First-principles data

Ca2Pd2Sb (Fdd2), (100) surface; DFT-r2SCAN; electron work function: 3.27 eV